Simulation summary

Compound, Space group, System, Functional, Remark, Result
HfTe (hafnium telluride), "P4/nmm, No. 129", -, MS0, -, density of states within about 0.2 eV of the Fermi energy 0.596 states/eV per atom; Fermi velocity averaged over the Fermi surface 3.365 10⁵ m/s
Mn-Ag-Al compound MnAgAl₂, "P4/mmm, No. 123", "(110) surface plane, t_film = 3.9 Å", PBEsol, -, calculated E_gap 0.0 eV
Y₂PtAs₂ (yttrium platinum arsenide), "P6₃mc, No. 186", -, HSE06, -, calculated E_gap 0.0 eV
Au4AgCu2Sn5, P3m1, -, rev-vdW-DF2, -, density of states within about 0.4 eV of the Fermi energy 0.385 states/eV per atom
YRh₂NiB (yttrium rhodium nickel boride), "P2/m, No. 10", "O_B, 1 of 6 replaced", PBEsol, -, substitution energy E_sub 1.7 eV
BaCaZnSb2, Cmc21, "Te substituting for Sb (8-fold site), 1 in 12", HSE06, -, calculated maximum bandgap in the neighbourhood of the Fermi energy 0.427 eV; calculated E_gap (HOMO-LUMO) 0.000 eV
ordered Mg₀.₅Zn₀.₅S, "P3m1, No. 156", "(112̄0) surface plane, t_film = 5.8 Å", HSE12, -, calculated lowest direct band-gap energy E_dir 4.434 eV
ordered Cd₀.₇₅Zn₀.₂₅S₀.₇₅Te₀.₂₅, "P1, No. 1", "V_Te (q = 0) (next to 2 Cd and 2 Zn), 32 atoms per supercell, pure elements as reference", MS0, doubtful: it includes the strain energy of another functional's geometry, E_form 2.4 eV
ordered In₀.₆Al₀.₄As₀.₈Sb₀.₂, "Imm2, No. 44", "(100) surface plane, t_film = 8.5 Å", HSE06, -, IP 5.3 eV
Ge9Si7, R3m, "C substituting for Ge (site 6 of 9), 1 in 27", LDA, -, calculated E_gap (HOMO-LUMO) 0.121 eV
In₅GaN₆ (indium gallium nitride), "R3, No. 146", "V_In (q = 0) (site 1 of 3), periodic cell with 24 atoms", PBEsol, -, total spin magnetic moment of the cell 3 Bohr magnetons; highest spin magnetic moment among all atomic sites 0.497 Bohr magnetons
Cr-Ni-Cu compound CrNi₁₄Cu, "P4/mmm, No. 123", "V_Ni (q = 0) (site 5 of 5), periodic cell with 32 atoms", r2SCAN+rVV10, -, density of states within about 0.4 eV of the Fermi energy 1.160 states/eV per atom; spin polarization P close to the Fermi level -46.14 %; total spin magnetic moment of the cell 23.35 Bohr magnetons; highest spin magnetic moment among all atomic sites 2.765 Bohr magnetons
YScN2, I41/amd, "(001) surface, 11.6 Å film", SevenNet-0 (machine-learned potential), -, surface energy σ 1.0 J/m2
BaIr₂As₂ (barium iridium arsenide), "I4/mmm, No. 139", "(100) surface plane, t_film = 8.1 Å", BEEF-vdW, -, density of states within about 0.2 eV of the Fermi energy 0.329 states/eV per atom
Ca-Mg-Zn compound Ca₂Mg₄Zn, "R3̄m, No. 166", -, HSEsol, -, calculated E_gap 0.0 eV
ordered In₀.₆Ga₀.₄Te, "I4/mmm, No. 139", "(100) surface plane, t_film = 8.6 Å", HSE06, doubtful, density of states within about 0.2 eV of the Fermi energy 0.257 states/eV per atom
Ca-Ru-Zn compound Ca₂RuZn₃, "R3̄m, No. 166", "La_Ca, 1 of 8 replaced", r2SCAN, -, density of states within about 0.4 eV of the Fermi energy 0.510 states/eV per atom
BaLaAgS₃ (barium lanthanum silver sulfide), "P2₁/m, No. 11", "S_Ag (q = 0), periodic cell with 24 atoms", MS0, -, total spin magnetic moment of the cell 0.998 Bohr magnetons; highest spin magnetic moment among all atomic sites 0.245 Bohr magnetons
Co-Ni-Al compound Co₂NiAl₃, "P3m1, No. 156", "(112̄0) surface plane, t_film = 5.4 Å", HISS, -, electron work function 4.3 eV
Sc3Ni2Ga, P4/mmm, "Mn substituting for Ni, 1 in 8", PBEsol, -, substitution energy E_sub 1.2 eV
Pt-Sn compound Pt₇Sn₃, "C2/m, No. 12", "(100) surface plane, t_film = 15.2 Å", N12, doubtful: it includes the strain energy of another functional's geometry, surface energy σ 1.1 J/m2
Pd-Ag compound Pd₂Ag₇, "P3̄1m, No. 162", "(101̄0) surface plane, t_film = 17.0 Å", GAM, doubtful: it includes the strain energy of another functional's geometry, surface energy σ 0.9 J/m2
Y₆P₂As₃Sb, "C2/m, No. 12", -, PBEsol, -, polycrystalline shear wave velocity 3.085 km/s; Debye temperature derived from elastic moduli 353.2 K
Zr₃AlSe (zirconium aluminum selenide), "Cmcm, No. 63", -, r2SCAN, -, heat of formation -0.8 eV atom⁻¹